DFT (PBEsol) run on Cd2LaTaN4 (space group I-4m2) finished: formation energy from the elements = -0.48 eV per atom
PBE+D3(BJ) run on ZrSe2 (space group P-3m1) finished: cell volume per atom = 24.3 A^3/atom
SevenNet-0 (machine-learned potential) run on MgZnF4 (space group Cmmm) finished: wavenumber of the lowest-lying optical phonon at the Brillouin zone centre (negative if imaginary) = 80.33 cm^-1
MACE-MPA-0 (machine-learned potential) run on KLiTa₂O₆ (space group R3) finished: wavenumber of the lowest-lying optical phonon at the Brillouin zone centre (negative if imaginary) = 48.42 cm^-1
r2SCAN meta-GGA run on Li₂AgCrF₆ (space group P2₁/c) finished: maximum local spin moment = 2.870 Bohr magnetons
DFT (PBE) run on GeSSe, sheet, +1% biaxial strain in its plane (remark: doubtful) finished: ionisation energy = 6.18 eV
DFT (PBEsol) run on Ca2AlTaO6 (space group P4/mmm) finished: wavenumber of the lowest-lying optical phonon at the Brillouin zone centre (negative if imaginary) = -95.12 cm^-1, mean electronic dielectric constant ε∞ = 4.584, directionally averaged long-wavelength refractive index = 2.141, birefringence Δn (ne − no) = -0.026
DFT (PBEsol) run on SnGeSi (space group Imma) (remark: doubtful) finished: DOS within ~0.2 eV of EF = 0.073 states/eV per atom
PET-OMat-S (machine-learned potential) run on Ba2FeNbO6 (space group Pmm2) (remark: without LO-TO splitting) finished: highest phonon wavenumber at q = 0 (without LO–TO splitting) = 662 cm^-1
MEAM (force field) run on Mn₂Fe₃ (space group C2/m) finished: wavenumber of the lowest-lying optical phonon at the Brillouin zone centre (negative if imaginary) = 112.5 cm^-1
r2SCAN meta-GGA run on Ti₂MoPtSi₄ (space group Pm), at p = 16 GPa finished: cell volume per atom = 13.5 A^3/atom
DFT (PBEsol) run on Y₂Sc₂InN₅ (space group R3m) finished: cell volume per atom = 12.7 A^3/atom